Q: What does optB88-vdW//rev-vdW-DF2 give for Ru(EtCp)2 adsorbed on Ru(0001) precovered with 0.6 (EtCp) per nm² (1.59 nm² cell) (remark: the same calculation in rev-vdW-DF2 missed its lab check on clean surfaces)?
A: The adsorbate binding energy (negative = attractive) is -1.36 eV and the ΔE_ads relative to the clean surface (positive = weaker adsorption) is 0.10 eV.

Task: estimate the rev-vdW-DF2//r2SCAN+rVV10 result for HfCp2Me2 adsorbed on diamond(100)-(2×1), with one H on each dimer atom (coverage 0.99 per nm², intact) (remark: not checked against measurements).
Answer: electronic adsorption energy ΔE_ads, exothermic negative -0.52 eV

Q: What does r2SCAN+rVV10 give for TaF5 adsorbed on α-cristobalite SiO2(101) with 2.4 OSiMe3 and 2.4 OH per nm² (coverage 0.61 per nm², intact) (remark: not checked against measurements; distant slab atoms move, so it may depend on the cell's size; one of several forms of this termination; counts from the monomer, though the vapour can be largely dimers)?
A: The electronic adsorption energy ΔE_ads, exothermic negative is -1.21 eV.

Q: What does r2SCAN+rVV10//rev-vdW-DF2 give for incoming F atom adsorbed on Mo(321) with 10.8 F per nm² already on the surface (1.11 nm² cell) (remark: the same calculation in rev-vdW-DF2 missed its lab check on clean surfaces)?
A: The adsorbate binding energy (negative = attractive) is -4.58 eV and the ΔE_ads relative to the clean surface (positive = weaker adsorption) is 1.23 eV.

Task: estimate the r2SCAN+rVV10 result for GaMe3 adsorbed on fluorinated monoclinic HfO2(-111), with 18.3 F per nm² (coverage 0.76 per nm², intact) (remark: not checked against measurements; the surface is metastable, as it has a lower form).
Answer: electronic adsorption energy ΔE_ads, exothermic negative -0.60 eV

Task: estimate the r2SCAN+rVV10 result for NH₂/hydroxylated β-Ga₂O₃(010) with terminal and bridging OH coverages of 5.8 and 5.8 nm⁻² respectively (coverage 0.73 per nm², intact) (remark: not checked against measurements).
Answer: electronic adsorption energy ΔE_ads, exothermic negative -0.93 eV

Task: estimate the r2SCAN+rVV10 result for SiH₄ adsorbate on the W-terminated face of bare WC(0001) (coverage 1.14 per nm², intact) (remark: this method missed its lab check; at best metastable, as a reacted form is lower in r2SCAN+rVV10).
Answer: electronic adsorption energy ΔE_ads, exothermic negative -3.02 eV

Task: estimate the rev-vdW-DF2 result for 1,3-dimethylimidazol-2-ylidene adsorbed on W(110), with half a layer of O in threefold hollows (2×1) (coverage 0.88 per nm², intact) (remark: not checked against measurements).
Answer: electronic adsorption energy ΔE_ads, exothermic negative -1.75 eV

Task: estimate the RPBE-D3//r2SCAN+rVV10 result for RuO₄ on mono-H-terminated Si(100)-(2×1), both dimer atoms carrying one H each (coverage 0.85 per nm², intact) (remark: not checked against measurements; the gap nearly closes, so it's sensitive to the cell and method; at best metastable, as a reacted form is lower in r2SCAN+rVV10; a bond of the surface opens).
Answer: electronic adsorption energy ΔE_ads, exothermic negative -2.70 eV

Task: estimate the r2SCAN+rVV10 result for H₂S/GaAs(110)-(OH,H) with one OH on every top Ga and one H on every top As (coverage 0.74 per nm², intact) (remark: not checked against measurements; the surface is metastable, as it has a lower form; at best metastable, as a reacted form is lower in r2SCAN+rVV10).
Answer: electronic adsorption energy ΔE_ads, exothermic negative -0.43 eV

Task: estimate the rev-vdW-DF2 result for Rh(acac)3 adsorbed on Rh(111) precovered with 0.6 acac per nm² (1.57 nm² cell, acac: acetylacetonate) (remark: this method missed its lab check on clean surfaces).
Answer: adsorbate binding energy (negative = attractive) -2.49 eV and ΔE_ads relative to the clean surface (positive = weaker adsorption) -0.05 eV

Task: estimate the rev-vdW-DF2 result for surface-bound cyclo[CH₂CH₂CH₂CH₂CHCH] on Si-terminated TiSi₂(111) in the C54 structure (remark: this method missed its lab check).
Answer: adsorbate binding energy (negative = attractive) -0.84 eV and formation energy referenced to gas-phase CH₄ and H₂ 4.39 eV

Task: estimate the RPBE-D3//r2SCAN+rVV10 result for NO on the bare p(2×2)-reconstructed Ge(100) surface with buckled dimers (coverage 0.78 per nm², intact) (remark: the same calculation in r2SCAN+rVV10 missed its lab check).
Answer: electronic adsorption energy ΔE_ads, exothermic negative -0.71 eV

Q: What does HSE06-D3//r2SCAN+rVV10 give for HfCp(NMe2)3 adsorbed on β-Si3N4(0001) with 6.0 F and 6.0 NH per nm² (coverage 0.67 per nm², intact) (remark: not checked against measurements)?
A: The electronic adsorption energy ΔE_ads, exothermic negative is -0.76 eV.

Q: What does optB88-vdW//rev-vdW-DF2 give for the CH₃CH(CH₃)NCH₂ adsorbate on a Ni/Si-terminated NiSi(010) slab (bulk axes b < a < c) (remark: the same calculation in rev-vdW-DF2 missed its lab check)?
A: The adsorbate binding energy (negative = attractive) is -2.53 eV and the E_form (ref. CH₄(g), NH₃(g), H₂(g)) is 1.59 eV.

Q: What does vdW-DF2 give for ZrCp(NMe2)3 adsorbed on bare Co(0001) (coverage 0.68 per nm², intact) (remark: the same calculation in r2SCAN+rVV10 missed its lab check)?
A: The electronic adsorption energy ΔE_ads, exothermic negative is -0.61 eV.

Q: What does ωB97M-V//r2SCAN+rVV10 give for hydroxylated monoclinic ZrO₂(1̄11) (4.5 bridging OH per nm²) with adsorbed CH₃ (coverage 0.75 per nm², intact) (remark: not checked against measurements)?
A: The electronic adsorption energy ΔE_ads, exothermic negative is -0.42 eV.

Task: estimate the RPBE-D3//r2SCAN+rVV10 result for CO₂/Si₀.₅Ge₀.₅(100)-p(2×2), bare surface, buckled dimers (coverage 0.82 per nm², intact) (remark: the same calculation in r2SCAN+rVV10 missed its lab check; one random arrangement of the alloy).
Answer: electronic adsorption energy ΔE_ads, exothermic negative -0.21 eV

Task: estimate the vdW-DF2 result for clean Si-Co-Si trilayer-terminated CoSi₂(111) with adsorbed TaCl₅ (coverage 0.91 per nm², intact) (remark: not checked against measurements; at best metastable, as a reacted form is lower in r2SCAN+rVV10).
Answer: electronic adsorption energy ΔE_ads, exothermic negative -0.28 eV

Q: What does vdW-DF2 give for phenol adsorbed on bare Cu(111) (coverage 1.14 per nm², intact) (remark: the same calculation in r2SCAN+rVV10 missed its lab check)?
A: The electronic adsorption energy ΔE_ads, exothermic negative is -0.53 eV.

Q: What does HSE06-D3//r2SCAN+rVV10 give for B2H6 adsorbed on bare α-Al2O3(0001) (coverage 0.73 per nm², intact) (remark: not checked against measurements)?
A: The electronic adsorption energy ΔE_ads, exothermic negative is -0.72 eV.

Q: What does ωB97M-V//r2SCAN+rVV10 give for H₂O on the bare (110) surface of rutile TiO₂ (coverage 0.87 per nm², intact) (remark: depends on the slab's thickness)?
A: The electronic adsorption energy ΔE_ads, exothermic negative is -1.11 eV.

Q: What does r2SCAN+rVV10//rev-vdW-DF2 give for SiF2 adsorbed on Si-terminated hexagonal MoSi2(10-11) (remark: the same calculation in rev-vdW-DF2 missed its lab check)?
A: The adsorbate binding energy (negative = attractive) is -2.57 eV and the E_form (ref. HF(g), SiH₄(g), H₂(g)) is -3.43 eV.

Task: estimate the rev-vdW-DF2 result for PH₃ on Ni-terminated delta-Ni₂Si(100) (axes b < a < c) (remark: this method missed its lab check).
Answer: adsorbate binding energy (negative = attractive) -1.53 eV